Computed values

r²SCAN gives SrIr2Ge2 in I4/mmm a square root of the per-axis mean-square displacement (MSD) of Sr at 298 K of 0.082 angstrom, a square root of the per-axis mean-square displacement (MSD) of Ir at 298 K of 0.067 angstrom and a square root of the per-axis mean-square displacement (MSD) of Ge at 298 K of 0.072 angstrom. r²SCAN + spin-orbit coupling predicts that Ag2SiSe3 in Cmc21 (remark: The undoped crystal's own electrons and holes change the coefficient by 10 μV/K or more up to 10¹⁸ per cm³ at 900 K, and the second set's often at heavier doping and lower temperature too. Those values hang on the gap, and on giving electrons and holes the same relaxation time. r2SCAN usually makes a gap too narrow. HSE06 gives these bands a gap of 1.47 eV) has an undoped conductivity σ divided by scattering time τ at 600 K of 0.00050 ×10¹⁸ per Ω m s and an undoped conductivity σ divided by scattering time τ at 900 K of 0.018 ×10¹⁸ per Ω m s. r²SCAN+U predicts that InGaCrF6 in C2 (at 300 K) has a frequency at which the normalised accumulated lattice thermal conductivity for 100 nm crystallites reaches 50% of 41 cm^-1 and a frequency at which the normalised accumulated lattice thermal conductivity for 100 nm crystallites reaches 90% of 270 cm^-1. r²SCAN predicts that InB4O7 in Pmn21 (at 300 K) has a median phonon MFP for thermal transport of 7.1 nm, a median vg of heat-carrying phonons of 3.1 km s⁻¹ and a thermal-conductivity-weighted median phonon lifetime of 2.3 ps. HSE06 gives Ba2TiSe4 in P21/m an ε∞ of 5.41, an index of refraction (n) of 2.33, an optical anisotropy Δn of 0.082, a reflectance R (hν < Eg) of 0.159 and an electronic polarisability of 30.8 Å³ per formula unit. HSE06 + spin-orbit coupling predicts that n-type carriers in Na2PdC2 in P-3m1 has an absolute Seebeck coefficient S(T = 600 K) at doping level N = 1e+18 cm⁻³ of -523 uV/K, an absolute Seebeck coefficient S(T = 600 K) at doping level N = 1e+19 cm⁻³ of -327 uV/K, an absolute Seebeck coefficient S(T = 600 K) at doping level N = 1e+20 cm⁻³ of -148 uV/K and an absolute Seebeck coefficient S(T = 600 K) at doping level N = 1e+21 cm⁻³ of -42 uV/K. r²SCAN gives K2Si4O9 in P63/m (at 600 K) a phonon thermal conductivity in the a direction inside one 100 nm grain of 2.0 W/m-K, a lattice contribution to the thermal conductivity along b within one grain of size 100 nm of 2.0 W/m-K and a single-grain lattice thermal conductivity κl (c axis, 100 nm grain) of 3.7 W/m-K. r²SCAN gives CaRh2O4 in Pnma (at 300 K) a median velocity of phonons carrying heat along the best-conducting direction of 2.9 km s⁻¹ and a median lifetime of the phonons responsible for heat conduction along the easiest heat-flow direction of 7.7 ps. r²SCAN gives Sr2LuNbO6 in P21/c a root mean square displacement (RMSD) of Nb along the crystallographic a axis at 298 K of 0.057 angstrom, a square root of the b-axis mean-square displacement of Nb at 298 K of 0.057 angstrom, a 298 K rms displacement ⟨u_c²⟩^(1/2) of niobium atoms of 0.057 angstrom, a root mean square displacement (RMSD) of O along the crystallographic a axis at 298 K of 0.088 angstrom, a square root of the b-axis mean-square displacement of O at 298 K of 0.092 angstrom and a 298 K rms displacement ⟨u_c²⟩^(1/2) of oxygen atoms of 0.090 angstrom. r²SCAN predicts that Na2S2O3 in P21/c has a specific heat cv at 298 K of 0.832 J g⁻¹ K⁻¹. r²SCAN+rVV10 predicts that Ag2MnSnTe4 in I-42m (at 300 K) has a lattice contribution to the thermal conductivity of 1.0 W/m-K, a κ_lat without phonon-isotope scattering of 1.0 W/m-K, a lattice thermal conductivity at a grain size of 100 nm of 0.72 W/m-K, a phonon thermal diffusivity of 0.81 mm²/s, an isochoric volumetric heat capacity of 1.25 MJ/(m³ K) and a heat-capacity-weighted anharmonic linewidth (% of frequency) of 5.0. r²SCAN + spin-orbit coupling predicts that holes in MgCdS2 in P3m1 has a maximum PF/τ at room temperature of 12 ×10¹⁰ W/(m K² s), a maximum PF/τ at 600 K of 30 ×10¹⁰ W/(m K² s) and a maximum PF/τ at 900 K of 49 ×10¹⁰ W/(m K² s). HSE06 + spin-orbit coupling gives n-type carriers in PdBr2 in C2/c a maximum PF/τ at room temperature of 10 ×10¹⁰ W/(m K² s), a maximum PF/τ at 600 K of 34 ×10¹⁰ W/(m K² s) and a maximum PF/τ at 900 K of 54 ×10¹⁰ W/(m K² s). r²SCAN predicts that Fe3VSe4 in P-4 (at 600 K) has a 3rd-order/2nd-order force ratio in percent for thermal displacements with classical statistics of 29, a percentage share of four-phonon interactions in the scattering of heat-conducting phonons of 26 and a wave-like tunneling share of κL in percent of 3. r²SCAN + spin-orbit coupling gives p-type carriers in In4SiS4 in Cc (remark: The undoped crystal's own electrons and holes change the coefficient by 10 μV/K or more up to 10¹⁸ per cm³ at 900 K, and the second set's often at heavier doping and lower temperature too. Those values hang on the gap, and on giving electrons and holes the same relaxation time. r2SCAN usually makes a gap too narrow. HSE06 gives these bands a gap of 1.18 eV) an absolute Seebeck coefficient S(T = 900 K) at doping level N = 1e+18 cm⁻³ of 439 uV/K, an absolute Seebeck coefficient S(T = 900 K) at doping level N = 1e+19 cm⁻³ of 469 uV/K, an absolute Seebeck coefficient S(T = 900 K) at doping level N = 1e+20 cm⁻³ of 277 uV/K and an absolute Seebeck coefficient S(T = 900 K) at doping level N = 1e+21 cm⁻³ of 97 uV/K. r²SCAN gives Al5C3N in P63mc (remark: signs depend on the cell's orientation) a piezoelectric coefficient d15 of 0.1 pC/N, a piezoelectric coefficient d31 of 0.3 pC/N and a piezoelectric coefficient d33 of -1.3 pC/N.